Formula, Symmetry, System, Method, Remark, Result
V_O + 2 F near the m-HfO2(001)/a-SiO2 interface, -, "interface 1, 0.7 Å deep in the monoclinic HfO2", HISS, one site in one model; a metastable level in HSE06; the same calculation in HSE06 missed its lab check, "trap energy above the monoclinic HfO2 valence band, +1/0 transition 1.80 eV"
diffusion of the pair of substitutional Mg and a vacancy on Al sites along the (211) twin boundary in θ-CuAl2, -, -, r²SCAN, not checked against measurements; a lower path may exist, "diffusion barrier along [01-1] 1.16 eV; activation energy for in-plane migration normal to [01-1] 1.16 eV; lowest-direction migration energy relative to bulk 0.14 eV; migration barrier in the easiest direction minus the bulk's, plus the segregation energy -0.33 eV"
"AlI adsorbate on Ni2Al3(10-11), Al-terminated", -, -, rev-vdW-DF2, this method missed its lab check on binding energies, "ΔG_ads (harmonic approximation, 200 °C, 10 Pa) -1.09 eV; ΔG_ads (harmonic approximation, 300 °C, 10 Pa) -0.84 eV; ΔG_ads (harmonic approximation, 400 °C, 10 Pa) -0.60 eV"
sublimation Ga2(CH2SiMe3)4(OSiMe3)2(s) → Ga2(CH2SiMe3)4(OSiMe3)2(g) (CH2SiMe3 has SMILES C[Si](C)(C)[CH2-]), -, "molecular crystal, space group P-1, Z = 2 in the primitive cell, hypothetical structure based on the In analogue", r2SCAN-D4//rev-vdW-DF2, the same calculation in rev-vdW-DF2 missed its lab check on differences between like compounds, vibrationless sublimation energy Δ_subE at 0 K 139.2 kJ mol⁻¹; Δ_subH at 298 K (approximated by static Δ_subE − 2RT) 134.2 kJ mol⁻¹; D4 vdW part of the vibrationless sublimation energy 108.2 kJ mol⁻¹
"initially bare Cu(111), then modified (added S: 4.6 per nm²)", -, "recoil ejection of S from the surface, kick along the outward normal to the S atom, which has 3 S-Cu bonds to the surface and is outermost, 0.66 nm² cell at 0 K", r2SCAN+rVV10 on r2SCAN geometries, the same calculation in r2SCAN missed its lab check on differences between elements' cohesive energies, single-point removal energy of neutral S with no geometry optimization 4.75 eV
"hexafluorobutadiene adsorbed on chlorinated monoclinic HfO2(-111), with 2.3 terminal Cl and 6.9 bridging Cl per nm²", -, "intact molecule, surface coverage 0.76 nm^-2", rev-vdW-DF2//r2SCAN+rVV10, not checked against measurements, adsorption energy E_ads (negative = exothermic) -0.36 eV
corundum (alumina), -, "W interstitial, net spin moment: 2 μB for charge +2, 1 μB for charge +1", HISS, "from an extrapolated curve; such barriers missed their lab check, and real ones can be far lower", "classical electron-capture energy barrier from the crossing of the configuration-coordinate curves, initial charge +2 0.94 eV"
"(La, Li) co-doped CaTiO3 perovskite (1 La and 1 Li on Ca sites per 8 f.u.)", -, "cell relaxed to zero stress, most favorable configuration found, in space group Pm, pseudocubic coordinate system with a ≤ b ≤ c", r2SCAN+rVV10, not checked against measurements; the perovskite cell's tilts and polarity may come from its cation order; includes local shifts around the defects, mean Ti polar displacement along the a axis 0.000 Å; average Ti polar off-centering along b 0.041 Å; mean polar displacement Δ_Ti along c 0.098 Å
H transfer to the surface (SiHCl3* → SiCl3* + H*) on the Si-terminated Mo3Si(110) slab with a preadsorbed Cl layer of 8.9 atoms nm⁻², -, slab cell with a surface area of 1.35 nm², harmonic transition-state theory on RPBE//rev-vdW-DF2, "the layer rearranges into a higher form than its reference, and a lower one may exist; DFT didn't follow the whole path; may be too fast, as any rise to the separated fragments isn't counted", log10 of the unblocked reaction probability per gas-surface encounter at 300 °C (no blocking by the layer) -43.6
RuSi (ruthenium monosilicide), Pm-3m, fully relaxed (112)[11-1] shear deformation, r²SCAN, past the first instability in r2SCAN, deformation energy (14% strain in shear) 95.5 meV per atom; deformation energy (17.5% strain in shear) 141.8 meV per atom; deformation energy (21% strain in shear) 191.4 meV per atom; deformation energy (24.5% strain in shear) 242.6 meV per atom; deformation energy (28% strain in shear) 293.7 meV per atom; deformation energy (31.5% strain in shear) 343.1 meV per atom
gaseous InC6H13O3 in the saturated vapor over solid In2(C4H7O3)2(Me)4 (C4H7O3 has SMILES COC(=O)C(C)[O-]), -, "molecular crystal, space group P1, 1 formula unit per primitive cell", rev-vdW-DF2, "this method missed its lab check on differences between like compounds; melting and decomposition are ignored; this method overstates metal-organics' vapor pressures, on average over tenfold; a very soft mode may overstate the entropy and pressure; this functional's sublimation energies depend on the pseudopotentials", gas-phase mole fraction at the 1 Torr saturation temperature 2.5e-05
tetragonal strontium titanate, I4/mcm, "substitutional Ir impurity at the Ti site, charge 0, spin 1/2, about C1 symmetry, nucleus: Ti with 6 O at 1.88 to 2.03 Å, 3.91 Å from the atom with the most spin, mean of 2 alike", HSE06, hardly checked against measurements for such a metal; some of the distortion may be the host's own, smallest-magnitude principal value of the ⁴⁷Ti hyperfine tensor 0.69 MHz; intermediate-magnitude principal value of the ⁴⁷Ti hyperfine tensor 0.86 MHz; ⁴⁷Ti hyperfine matrix eigenvalue with the largest absolute value 1.04 MHz; core-polarization contribution to the ⁴⁷Ti isotropic hyperfine coupling 0.04 MHz
the reaction RhO(hfac)* → RhO* + hfac* on Rh(100), -, hfac: hexafluoroacetylacetonate, harmonic transition-state theory on rev-vdW-DF2, this method missed its lab check on barriers; an earlier saddle may be higher, "decadic logarithm of the forward rate coefficient in s⁻¹ at 200 °C 7.2; decadic logarithm of the forward rate coefficient in s⁻¹ at 300 °C 8.1; decadic logarithm of the forward rate coefficient in s⁻¹ at 400 °C 8.8; log10(k_rev/s⁻¹) at 300 °C, per site at unit coverages 9.8"
Au atom inserted into amorphous HfSiO4, -, "charge state 0, averaged over the lowest-energy site in each cell", r2SCAN+rVV10 on r2SCAN geometries, not checked against measurements; a learned potential made the glass, heat of solution relative to bulk Au 2.40 eV; solution energy (atomic Au reference) -1.42 eV
CuAu-I ordered InGaAs2, P-4m2, "substitutional Pd impurity at the Ga site, ordered alloy, lowest-energy configuration for each charge state", HSE06, the spin is unsure; not checked against measurements, "relaxation volume ΔV_rel of the +1 charge state, Fermi energy at the valence band edge -2.2 Å^3; charge-state +1 relaxation volume, Fermi level pinned to the conduction band edge 14.4 Å^3; linear strain dependence of the formation energy under in-plane biaxial tension on (001), defect charge +1, Fermi level pinned at the valence band edge -88 meV/%; min. dE_f/dε over orientations (uniaxial stress ∥ [100], tetragonal cell, tensile ε > 0, q = +1, EF = E_VBM) -108 meV/%; maximum strain derivative of the defect formation energy over orientations, uniaxial tension along [100] of the tetragonal cell, charge state +1, Fermi level at the VBM 22 meV/%"
the gas-phase dissociation NbCl5(thf)⁻ → NbCl4(thf)⁻ + Cl, -, thf: tetrahydrofuran, ωB97M-V//ωB97X-D3(BJ), not checked against measurements; far from the other functionals, ΔE_diss(0 K) 3.55 eV
HCOO(ads) on Mo(321) with an initial acetylacetonate coverage of 1.8 per nm², -, "1.67 nm² cell, acac: acetylacetonate", optB88-vdW//rev-vdW-DF2, the same calculation in rev-vdW-DF2 missed its lab check on clean surfaces; the layer has a lower arrangement that the search missed, "formation energy referenced to gas-phase H2O, CH4 and H2 -0.60 eV"
"the aqueous cleavage of the Si-Ge bond of SiH2-Ge on an edge of a ten-atom cage cut from silicon and capped with H, as on a (100) face, with Si elsewhere (a cluster model of SiGe) by water", -, "3 further explicit waters, in pure water, direct path with no adduct", ωB97M-V/SMD//B3LYP-D4, this method missed its lab check, "electronic complexation energy (reactant complex minus separated reactants) -23.8 kJ mol⁻¹; electronic energy of the first transition state relative to the separated reactants (Si-O forms, Si-Ge breaks and 2 H transfers) 57.8 kJ/mol; electronic energy of the intermediate (bond cleaved, new group on the center) relative to the separated reactants 40.0 kJ mol⁻¹; ΔE_elec of transition state TS2 (2-fold H transfer) vs. separated reactants 69.1 kJ mol⁻¹; electronic energy of the post-reaction complex with respect to the separated reactants -53.3 kJ mol⁻¹"
amorphous SiO2 with 2.1 OSiMe3 and 2.1 OH per nm², -, "I atom (bonded to Hf; one of 4 alike) of intact adsorbed HfI4, coverage 0.69 per nm²", PBEsol ΔSCF on r2SCAN+rVV10 geometries, "its lab check passed, but had no case like this; one small patch, and a learned potential made the glass; the surface is metastable, as it has a lower form", binding energy Eb of the iodine 3d5/2 level with respect to the vacuum level of the surface without adsorbates (calibrated to one measured line) 623.83 eV
a-In-Ga-O (cation ratio In:Ga = 1:5), -, "Ga atom (bonded to 4 O; 3.74 Å from the defect) at an O vacancy holding two H (charge +2; as one H on metal and a hydroxyl; the missing O was bonded to 3 Ga; nearest metals Ga at 1.9 Å, Ga at 1.9 Å, Ga at 3.1 Å, Ga at 3.8 Å and Ga at 3.9 Å)", LAK on r2SCAN geometries, such values missed their lab check; a learned potential made the glass, ⁷¹Ga quadrupole coupling C_Q (eQV_zz/h) 32.1 MHz
bare Ir(111) surface, -, "ordered monolayer of the carboxylic acid C7H6O2 (R-COOH → RCOO* + ½ H2, R = phenyl), areal density 3.93 nm⁻², 2-molecule supercell", r2SCAN+rVV10 on rev-vdW-DF2 geometries, not checked against measurements; a thicker slab probably binds a little more strongly, "per-molecule reaction energy ΔEr (from the uncoated surface and gaseous reactant, ΔEr < 0 favorable) -1.36 eV"
InGaZnO4 (IGZO), P2/m, "substitutional Sn impurity at the Ga site neighboring an In vacancy, with an ordered cation distribution, In sublattice site surrounded by 6 O at 2.19 Å on average, net spin moment 1 μB when the charge is -1 and 0 μB when it is -2", r2SCAN + one-dimensional multiphonon theory with HSE06 coupling, "the same atoms are lower as another defect; from an extrapolated curve; near or past the s-wave limit, so it only shows fast capture; such values missed their lab check badly, and real capture can be far faster", "direct nonradiative multiphonon hole capture cross section at T = 300 K, initial charge state -2 4.5e-14 cm²"
Si vacancy near the interface of pseudomorphic Si0.5Ge0.5 on Si(001), -, "Si side of interface 1, 4.8 Å in, site bound to 4 Si", r²SCAN, one site in one model; a nearby site is lower; a lower state of another sort isn't counted; the same calculation in HSE06 missed its lab check, defect effective U parameter centered on charge state +1 0.09 eV
"Cl-loss step SiClN(CH3)2* → SiN(CH3)2* + Cl* on the ScSi(010) slab (Sc/Si-terminated, bulk cell edges c < a < b)", -, -, harmonic transition-state theory on rev-vdW-DF2, this method missed its lab check on barriers; the saddle is mainly another motion than the bond's breaking, "decadic logarithm of the forward rate coefficient in s⁻¹ at 200 °C 12.0; decadic logarithm of the forward rate coefficient in s⁻¹ at 300 °C 12.0; decadic logarithm of the forward rate coefficient in s⁻¹ at 400 °C 12.0; log10(k_rev/s⁻¹) at 300 °C, per site at unit coverages -1.6"
amorphous Ga-Zn oxide (Ga:Zn = 1:5), -, "O atom (bonded to 1 Ga and 2 Zn; 3.26 Å from the defect) at an O vacancy (charge +2; the missing O was bonded to 1 Ga and 3 Zn; nearest metals Ga at 2.0 Å, Zn at 2.1 Å, Zn at 2.6 Å, Zn at 2.7 Å and Ga at 3.2 Å)", r²SCAN, "not checked against measurements; a learned potential made the glass; without the cell's charged background, about 0.2 eV higher per unit of positive charge; with the core hole its sign may differ", "ΔEB(O 1s, initial state) with respect to the pristine-film O average 0.24 eV; O 1s binding energy shift without final-state effects, relative to the same atom in the absence of the defect 0.41 eV"
4H-SiC, P63mc, "Cl on C's site next to interstitial C, on the hexagonal site of C, net spin 1 μB at charge 0 and 0 μB at charge -1", r²SCAN, "it has rearranged away from the named sites; such barriers missed their lab check, and real ones can be far lower", "classical electron-capture energy barrier from the crossing of the configuration-coordinate curves, initial charge 0 0.04 eV; non-radiative electron-capture barrier by Marcus theory, starting from charge state 0 0.04 eV"
Ga_i near the a-Al2O3/a-InGa3Zn2O8 interface, -, "1.3 Å into the amorphous InGa3Zn2O8 from interface 1, bonded to 4 O at charge +3, bonded to 1 Ga + 3 O at charge +1", HSE06, one site in one model; a metastable level; includes a wider rearrangement of the stack; the defect moves or rebonds away from this site; not converged with the cell's size; an unsure charge correction; this method missed its lab check; includes rebonding, "vertical defect level above the valence band edge of amorphous InGa3Zn2O8, charge state +1 to +2 0.42 eV; energy gained by relaxing the defect in charge state +2 from the geometry of charge state +1 1.92 eV; ΔQ (+2/+1) 15.1 amu^½ Å"
Lu2Ni2In, Cmmm, "(101) top surface, current in that plane and perpendicular to [10-1], single crystal with fully diffuse surfaces, with the a axis shorter than b", r2SCAN + a Boltzmann size-effect model, not checked against measurements; its bulk resistivity comes from a calculation that missed its lab check, "295 K resistivity of a square nanowire, 5 nm × 5 nm cross-section 76.5 μΩ-cm; 295 K resistivity of a square nanowire, 10 nm × 10 nm cross-section 56.6 μΩ-cm; 295 K resistivity of a square nanowire, 20 nm × 20 nm cross-section 45.7 μΩ-cm"
Nb diffusion along the Σ7 (21-30)[0001] symmetric tilt grain boundary in hcp Ru, -, -, r²SCAN, this method missed its lab check, "activation enthalpy of diffusion in the [4-510] direction, including any defect formation enthalpy 4.19 eV"
amorphous phase of In-Ga-Zn-O with 1:3:6 cation stoichiometry, -, "O atom (bonded to 1 In, 1 Ga and 2 Zn; 2.70 Å from the defect) at an O vacancy with one H 2.4 Å away (charge -1; as H on metal; the missing O was bonded to 2 In, 1 Ga and 1 Zn; the metals nearest to the vacant site are In at 1.7 Å, Ga at 1.9 Å, Zn at 2.3 Å, In at 2.6 Å and Zn at 3.4 Å)", r²SCAN, "not checked against measurements; a learned potential made the glass; it may ionize in a larger cell; metals trap two of the electrons, and in HSE06 such forms are almost never as stable as charge +1; without the cell's charged background, about 0.2 eV higher per unit of positive charge; with the core hole its sign may differ", "ΔEB(O 1s, initial state) with respect to the pristine-film O average -0.19 eV; O 1s binding energy shift without final-state effects, relative to the same atom in the absence of the defect 0.18 eV"
bixbyite In2O3, Ia-3, "Be on In's site, C2-symmetric In site, charge +3, Be relaxed off the site", PBEsol, -, minimum beryllium–oxygen separation within the combined coordination environment of Be and its starting site 1.61 Å; Be–O bond-stretching force constant (closest O atom among the neighbours of Be and of its original site) 7.7 eV/Å²; d(Be–O) for the 2nd closest O neighboring Be or its starting site 1.64 Å; Be–O stretching force constant for the 2nd nearest O atom among the neighbors of Be and of its initial site 6.1 eV/Å²; Be–O distance for the 3rd nearest O atom among the neighbors of Be and of its initial site 1.64 Å; longitudinal spring constant between beryllium and its 3rd nearest oxygen atom among the neighbors of its relaxed and initial positions 5.4 eV/Å²
reaction Pt(MeCp)(CH3)3* → Pt(cyclo[C(CH2)CHCHCHCH])(CH3)3* + H* on Pt(111), -, -, harmonic transition-state theory on optB88-vdW//rev-vdW-DF2, "the same calculation in rev-vdW-DF2 missed its lab check on barriers; an adsorbate's ring lies on the surface, and has nearly left its metal", "log10(k_rev/s⁻¹) at 300 °C, per site at unit coverages -2.4"